Cl on S's site with added H near the interface of amorphous HfO2 on monolayer MoS2, defect depth 1.3 Å from interface 1, host monolayer MoS$_2$
functional: HSE06+D3(BJ)
remark: one site in one model
total spin magnetic moment (q = +1): 1 μ_B
Hirshfeld spin on the main spin-bearing atom, Mo, q = +1: 0.70 μ_B

Ir-for-Pt substitution in a freestanding 1T-phase PtSe$_2$ monolayer
functional: HSE06
remark: the spin is unsure; such sites, shapes and spins missed their lab check
M$_{tot}$ (spin only, q = +1): 0.0 μ_B

a Ga dangling bond (backed by three N) near the interface of SiO2 on the polar faces of Al0.25Ga0.75N, 0.5 Å into the Al0.25Ga0.75N from interface 1, the metal face, (0001), of Al0.25Ga0.75N against SiO2
functional: HSE06
remark: one site in one model
total spin magnetic moment (q = -1): 0.00 μ_B
length of the shortest bond formed by the Ga atom, with N, charge state -1: 2.175 angstrom
IAO-based partial atomic charge on Ga at total charge -1: 0.35 e

V atom substituting for Mo in a free-standing 2H-MoS$_2$ monolayer at +2% biaxial strain
functional: HSE06
remark: such sites, shapes and spins missed their lab check
M$_{tot}$ (spin only, q = +1): 0.0 μ_B
d$_{min}$(V–S) in charge state +1: 2.35 angstrom
M$_{tot}$ (spin only, q = 0): 1 μ_B
d$_{min}$(V–S) in charge state 0: 2.37 angstrom
Bader charge of V for the defect in charge state 0: 1.49 e
M$_{tot}$ (spin only, q = -1): 0.0 μ_B

oxygen vacancy near the a-SiO$_2$/a-InGaZnO$_4$ interface, distance to interface 1 = 4.1 Å, in a-SiO$_2$, Si coordination number 2
functional: HSE06
remark: one site in one model
total spin magnetic moment (q = +1): 1 μ_B
smallest Si-Si interatomic distance across the vacant site (charge state +1): 4.46 angstrom
Hirshfeld spin on the main spin-bearing atom, Si, q = +1: 0.69 μ_B

an O vacancy with added H near the interface of amorphous Al2O3 on amorphous InGaZnO4, 0.2 Å into the amorphous InGaZnO4 from interface 1
functional: HSE06
remark: one site in one model; the passivant doesn't stay bonded at the defect; its depth differs with its charge
total spin magnetic moment (q = +2): 1 μ_B
length of the shortest bond formed by the H atom, with O, charge state +2: 0.972 angstrom
IAO-based partial atomic charge on H at total charge +2: 0.40 e
Hirshfeld spin on the main spin-bearing atom, Ga, q = +2: 0.47 μ_B

adsorbed O atom (O_ad) on free-standing monolayer 1T-HfS$_2$
functional: HSE06
remark: the same atoms are lower as another defect; such sites, shapes and spins missed their lab check
M$_{tot}$ (spin only, q = +2): 0.0 μ_B
d$_{min}$(O–S) in charge state +2: 1.57 angstrom
Bader charge of O for the defect in charge state +2: -1.31 e
M$_{tot}$ (spin only, q = +1): 1 μ_B
d$_{min}$(O–S) in charge state +1: 1.57 angstrom
O atom height h relative to the outer atomic plane of the sheet at charge +1: 0.35 angstrom

single Ne atom interacting with a perfect free-standing monolayer of 1H-MoSe$_2$, transition-state structure for through-plane transport
functional: r2SCAN+rVV10
M$_{tot}$ (spin): 0.00 μ_B

interstitial hydrogen near the SiO$_2$/Si(110) heterointerface, 7.5 Å deep in the Si from interface 2, bonds to 2 Si at charge +1 vs. 1 Si at charge -1
functional: HSE06
remark: one site in one model
total spin magnetic moment (q = -1): 0.00 μ_B
length of the shortest bond formed by the H atom, with Si, charge state -1: 1.697 angstrom
IAO-based partial atomic charge on H at total charge -1: -0.24 e

interstitial H near SiO$_2$ on Si-strained Si$_{0.75}$Ge$_{0.25}$(001), in the Si$_{0.75}$Ge$_{0.25}$, 6.8 Å from interface 2, relaxed at charge +1 with bonds to 1 Ge + 1 Si and at charge -1 with bonds to 1 Si
functional: HSE06
remark: one site in one model; its depth differs with its charge
total spin magnetic moment (q = -1): 0.00 μ_B
length of the shortest bond formed by the H atom, with Si, charge state -1: 1.695 angstrom
IAO-based partial atomic charge on H at total charge -1: -0.23 e

O vacancy near the interface of amorphous HfO$_2$ on single-layer WS$_2$, distance to interface 1 = 3.2 Å, in a-HfO$_2$, Hf coordination number 3
functional: HSE06+D3(BJ)
remark: one site in one model
total spin magnetic moment (q = 0): 0.00 μ_B
smallest Hf-Hf interatomic distance across the vacant site (charge state 0): 3.15 angstrom

a Ge vacancy near the interface of pseudomorphic Si0.75Ge0.25 on Si(001), 2.1 Å into the Si0.75Ge0.25 from interface 1, at a site bonded to 4 Si
functional: HSE06
remark: one site in one model
total spin magnetic moment (q = -2): 0.00 μ_B
smallest Si-Si interatomic distance across the vacant site (charge state -2): 2.58 angstrom